DFT results

Q: What does ωB97M-V//ωB97X-D3(BJ) give for gaseous AsH(NH2)⁻ (anion of: amidohydridoarsenic)?
A: The spin degeneracy of the electronic ground state is 1.

Q: What does ωB97M-V//ωB97X-D3(BJ) give for gaseous CoBr3⁺ (rearranged, cation of: cobalt tribromide)?
A: The spin degeneracy of the electronic ground state is 4.

Q: What does ωB97M-V//ωB97X-D3(BJ) give for gaseous Mo(PhEt)(CO)2 (name: dicarbonyl(ethylbenzene)molybdenum)?
A: The spin degeneracy of the electronic ground state is 1.

Q: What does ωB97M-V//PBE0-D3(BJ) give for gaseous WO2Cl?
A: The spin multiplicity of the most stable electronic state is 2.

Q: What does ωB97M-V//ωB97X-D3(BJ) give for gaseous ReOCl2⁻ (anion of: dichlorooxorhenium)?
A: The spin degeneracy of the electronic ground state is 1.

Task: estimate the ωB97M-V//ωB97X-D3(BJ) result for gaseous CoH(CO)2.
Answer: ground-state spin degeneracy 2S+1 3

Task: estimate the ωB97M-V//ωB97X-D3(BJ) result for gaseous Ru(CO)3(PH3)⁺ (cation of: tricarbonyl(phosphine)ruthenium).
Answer: spin degeneracy of the electronic ground state 2

Task: estimate the ωB97M-V//ωB97X-D3(BJ) result for gaseous Te(tBu)⁺ (cation of: (tert-butyl)tellurium).
Answer: spin degeneracy of the electronic ground state 3

Q: What does ωB97M-V//ωB97X-D3(BJ) give for gaseous FeMe⁻ (anion of: methyliron)?
A: The spin degeneracy of the electronic ground state is 5.

Q: What does ωB97M-V//PBE0-D3(BJ) give for gaseous Ge(hfac)2 (hfac: hexafluoroacetylacetonato)?
A: The ground-spin-state multiplicity is 1.

Task: estimate the ωB97M-V//ωB97X-D3(BJ) result for gaseous Al(vinyl)Cl⁻ (anion of: chloro(vinyl)aluminium).
Answer: spin degeneracy of the electronic ground state 1

Task: estimate the ωB97M-V//ωB97X-D3(BJ) result for gaseous Mn(allyl)2⁺ (rearranged, cation of: bis(allyl)manganese).
Answer: spin degeneracy of the electronic ground state 5

Q: What does ωB97M-V//ωB97X-D3(BJ) give for gaseous RhS⁺ (cation of: rhodium monosulfide)?
A: The spin degeneracy of the electronic ground state is 5.

Task: estimate the ωB97M-V//ωB97X-D3(BJ) result for gaseous ScMe⁻ (anion of: methylscandium).
Answer: spin degeneracy of the electronic ground state 2

Q: What does ωB97M-V//ωB97X-D3(BJ) give for gaseous Rh(allyl)2⁻ (anion of: bis(allyl)rhodium)?
A: The spin degeneracy of the electronic ground state is 1.

Q: What does ωB97M-V//ωB97X-D3(BJ) give for gaseous W(PF3)2 (name: bis(trifluorophosphine)tungsten)?
A: The spin degeneracy of the electronic ground state is 3.

Q: What does ωB97M-V//ωB97X-D3(BJ) give for gaseous Mo(MeCp)(NO) (name: (methylcyclopentadienyl)(nitrosyl)molybdenum) (remark: a ground state's spin is unsure)?
A: The spin degeneracy of the electronic ground state is 3.

Q: What does ωB97M-V//ωB97X-D3(BJ) give for gaseous Mo(OEt)⁺ (cation of: ethoxomolybdenum)?
A: The spin degeneracy of the electronic ground state is 5.

Q: What does ωB97M-V//ωB97X-D3(BJ) give for gaseous Nb(NtBu)(OH)2⁺ (cation of: (tert-butylimido)dihydroxoniobium)?
A: The spin degeneracy of the electronic ground state is 1.

Task: estimate the ωB97M-V//ωB97X-D3(BJ) result for gaseous P(O)H2⁺ (cation of: dihydridooxophosphorus).
Answer: spin degeneracy of the electronic ground state 1

Task: estimate the ωB97M-V//PBE0-D3(BJ) result for gaseous VCl3Br.
Answer: ground-spin-state multiplicity 2

Q: What does ωB97M-V//ωB97X-D3(BJ) give for gaseous WCl(NH2) (name: amidochlorotungsten) (remark: a ground state's spin is unsure)?
A: The spin degeneracy of the electronic ground state is 5.

Task: estimate the ωB97M-V//PBE0-D3(BJ) result for gaseous PtCl3.
Answer: ground-spin-state multiplicity 2

Q: What does ωB97M-V//ωB97X-D3(BJ) give for gaseous Cr(PF3)3 (name: tris(trifluorophosphine)chromium) (remark: a ground state's spin is unsure)?
A: The spin degeneracy of the electronic ground state is 5.

Q: What does ωB97M-V//PBE0-D3(BJ) give for gaseous MnCp(C2H4)(CO)2?
A: The ground-spin-state multiplicity is 1.

Q: What does ωB97M-V//ωB97X-D3(BJ) give for gaseous Zr(NH2)2(NMe2)⁺ (cation of: diamido(dimethylamido)zirconium)?
A: The spin degeneracy of the electronic ground state is 1.

Q: What does ωB97M-V//ωB97X-D3(BJ) give for gaseous Ir(OH)3 (name: trihydroxoiridium)?
A: The spin degeneracy of the electronic ground state is 1.

Q: What does ωB97M-V//ωB97X-D3(BJ) give for gaseous NiF(dmap) (name: (1-dimethylamino-2-propoxo)fluoronickel)?
A: The spin degeneracy of the electronic ground state is 3.

Task: estimate the ωB97M-V//PBE0-D3(BJ) result for gaseous MnF.
Answer: ground-spin-state multiplicity 7

Task: estimate the ωB97M-V//PBE0-D3(BJ) result for gaseous Cr(Me-amd)3 (Me-amd: N,N'-dimethylacetamidinato).
Answer: ground-spin-state multiplicity 4

Task: estimate the ωB97M-V//ωB97X-D3(BJ) result for gaseous ReO2⁻ (anion of: rhenium dioxide).
Answer: spin degeneracy of the electronic ground state 3

Task: estimate the ωB97M-V//ωB97X-D3(BJ) result for gaseous Ru(allyl)(CO)3 (name: (allyl)tricarbonylruthenium).
Answer: spin degeneracy of the electronic ground state 2